| formula | symmetry | case | method | remark | result |
|---|---|---|---|---|---|
| rhombohedral SrCa2Zn2Ga2 | R-3m, no. 166 | - | vdW-DF3-opt2 | doubtful | D(E) averaged from about 0.4 eV below to about 0.4 eV above EF 0.441 states/eV per atom |
| orthorhombic ordered Ba1.5Sr0.5IrO4 | Amm2, no. 38 | - | DFT-LDA | - | D(E) averaged from about 0.4 eV below to about 0.4 eV above EF 0.491 states/eV per atom |
| orthorhombic BaCaCdPAs(100) surface | Cmc21, no. 36 | 6.5 Å thick film | HSE06 hybrid DFT | - | surface energy γ 0.87 J m⁻² |
| YAgSe2 | P-3m1 | (11-20) surface, 4.0 Å film | DFT-LDA | doubtful: it includes the strain energy of another functional's geometry | surface energy γ 0.51 J m⁻² |
| rhombohedral PtPd2Ni4 | R3m, no. 160 | - | TM | - | D(E) averaged from about 0.4 eV below to about 0.4 eV above EF 1.181 states/eV per atom; spin polarisation near the Fermi level -62.55 %; maximum local spin moment 0.869 μ_B |
| tetragonal IrCo2Al(110) surface | P4/mmm, no. 123 | 3.7 Å thick film | r2SCAN meta-GGA | - | surface energy γ 1.99 J m⁻² |
| monoclinic CaSc2Zn9 | C2/m, no. 12 | neutral Zn monovacancy (VZn) (site 1 of 4), relative to the pure elements, supercell of 36 atoms | vdW-DF2 | doubtful: it includes the strain energy of another functional's geometry | defect formation enthalpy ΔHf 0.54 eV |
| monoclinic Bi2Se3O10 | C2/c, no. 15 | Al dopant on a Se site (AlSe) (3-fold site), 1/6 substitution | DFT (PBEsol) | - | unit cell dimension a 16.23 angstrom; b lattice parameter 7.377 angstrom; cell parameter along the c axis 8.251 angstrom; average distance from the impurity site to the 3 nearest atoms 1.747 angstrom; ΔV_atom/V_atom 3.396 % |
| Ca2MgO3 | Immm | (001) surface, 14.6 Å film | DFT (PBEsol) | - | IP 3.43 eV |
| monoclinic La2NSeF(110) surface | C2/m, no. 12 | 15.1 Å thick film | HSE06 hybrid DFT | - | nearest-neighbor distance averaged over all atoms 2.452 angstrom; vertical distance between the film's topmost and bottommost nuclei 14.47 angstrom; shortest interatomic distance d_min 2.091 angstrom |
| orthorhombic FrAgS | Cmcm, no. 63 | - | HSE06 hybrid DFT | - | calculated direct band gap 2.841 eV |
| orthorhombic SrMgPd | Pnma, no. 62 | - | optB88-vdW | doubtful: it includes the strain energy of another functional's geometry | formation energy -0.62 eV/atom |
| WRh2Cu | - | (100)-oriented slab, thickness ≈ 8 Å, indexed as {110} in the underlying tetragonal cell, Ag substituted for the outermost Cu | HSE06 hybrid DFT | - | workfunction 4.82 eV |
| SrCa2Zn3 | P4/mmm | (110) surface, 5.2 Å film | r²SCAN+rVV10 | - | surface energy γ 0.74 J m⁻² |
| hexagonal TiNiSi | P-62m, no. 189 | neutral Ni monovacancy (VNi), relative to the pure elements, supercell of 27 atoms | DFT-LDA | doubtful: it includes the strain energy of another functional's geometry | defect formation enthalpy ΔHf 2.74 eV |
| monoclinic CdHgZnSe3(010) surface | Cm, no. 8 | 10.5 Å thick film | HISS | - | IP 6.37 eV |
| hexagonal CaYPt4In2 | P-6m2, no. 187 | - | PET-OMat-S (machine-learned potential) | without LO-TO splitting | top zone-centre optical mode 204 cm-1 |
| trigonal Ni2AuSn2(11-20) surface | P3m1, no. 156 | 4.3 Å thick film | DFT-LDA | - | workfunction 4.60 eV |
| tetragonal Nb4N5 | I4/m, no. 87 | P dopant on a N site (PN) (5-fold site), 1/20 substitution | DFT (PBEsol) | - | substitutional energy 2.93 eV |
| tetragonal TiCrCo2 | P4/mmm, no. 123 | - | DFT (PBEsol) | - | D(E) averaged from about 0.4 eV below to about 0.4 eV above EF 0.721 states/eV per atom; spin polarisation near the Fermi level 46.65 %; maximum local spin moment 2.111 μ_B |
| tetragonal ordered Mg0.5Zn1.5LaIn2 | P-4m2, no. 115 | neutral In monovacancy (VIn) (site 1 of 3), cell size N_atoms = 30 | r²SCAN+D3(BJ)-ATM | - | D(E) averaged from about 0.4 eV below to about 0.4 eV above EF 0.365 states/eV per atom |
| monoclinic Sr2ZnNAs(100) surface | P21/m, no. 11 | 19.5 Å thick film | rSCAN | - | IP 2.30 eV |
| tetragonal B4PAsSb2 | I-42m, no. 121 | neutral B monovacancy (VB), cell size N_atoms = 32 | HSE06 hybrid DFT | doubtful | total spin magnetic moment of the cell 0.250 μ_B; maximum local spin moment 0.049 μ_B |
| K2NaNbSe4 | I-42m | (100) surface, 8.0 Å film | TASK | doubtful: the cells may differ in a second way, such as a distortion that only some of them made, so their differences needn't come from the stated change | IP 6.05 eV |
| LiTl2TiCl6 | - | (10-10) film, about 12 Å thick (on the ordered crystal's own axes) | DFT (PBEsol) | - | workfunction 4.06 eV |
| cubic ZrPtPdIn(110) surface | F-43m, no. 216 | 4.6 Å thick film | r2SCAN meta-GGA | - | nearest-neighbor distance averaged over all atoms 2.695 angstrom; vertical distance between the film's topmost and bottommost nuclei 2.715 angstrom; shortest interatomic distance d_min 2.628 angstrom |
| orthorhombic ordered In0.2Ga0.2Al0.6Sb(010) surface | Imm2, no. 44 | 8.8 Å thick film | HSE06 hybrid DFT | - | nearest-neighbor distance averaged over all atoms 2.672 angstrom; vertical distance between the film's topmost and bottommost nuclei 7.329 angstrom; shortest interatomic distance d_min 2.635 angstrom |
| trigonal Ti3S4Se2 | P3m1, no. 156 | As dopant on a Se site (AsSe) (site 2 of 2), 1/8 substitution | rVV10 | - | substitutional energy 1.49 eV |
| LiCl2 | P-1 | (100) surface, 17.5 Å film | WC | - | calculated direct band gap 2.623 eV |
| tetragonal YAuGa6 | P4/mmm, no. 123 | Pt dopant on an Au site (PtAu), 1/4 substitution | DFT (PBEsol) | - | D(E) averaged from about 0.4 eV below to about 0.4 eV above EF 0.277 states/eV per atom |
| rhombohedral Pd2Te3 | R-3, no. 148 | - | DFT (PBEsol) | - | cell volume per atom 23.4 Å³/atom |
| MoN | P3m1 | Nb substituting for Mo, 1 in 18 | r2SCAN meta-GGA | - | unit cell dimension a 2.867 angstrom; cell parameter along the c axis 2.842 angstrom; average distance from the impurity site to the 6 nearest atoms 2.184 angstrom; ΔV_atom/V_atom 0.408 % |